When monoclinic W$_{3}$Ru (space group P2/m) (+2.4% shear deformation between [010] and [100]) is calculated with DFT (r2SCAN), the calculated band-gap energy is 0.0 eV. We ran DFT-PBE on trigonal InGa$_{3}$Al$_{2}$N$_{6}$ (space group P3m1) (+1.2% (0001) biaxial strain) and found that its CBM effective mass is 0.18 m_e. We ran DFT-PBE on rhombohedral ordered InP$_{0.5}$Sb$_{0.5}$ (space group R3m) (+1% (0001) biaxial strain) and found that its lattice parameter along the a axis is 4.494 angstrom, its unit-cell edge length c is 21.79 angstrom, its density is 4.998 g/cm^3, its average distance from each atom to its closest neighbor is 2.668 angstrom, its shortest bond length from Sb to its first coordination sphere is 2.808 angstrom and its maximum first-shell bond length around antimony is 2.867 angstrom. We ran SevenNet-0 (machine-learned potential) on hexagonal ordered W$_{0.25}$Mo$_{0.75}$N (space group P$\bar{6}$m2) ([1$\bar{1}$00] axis strained uniaxially by +3%) and found that its energy relative to the unstrained structure is 7.797 meV per atom and its uniaxial stress σ (positive in tension) is 8.254 GPa.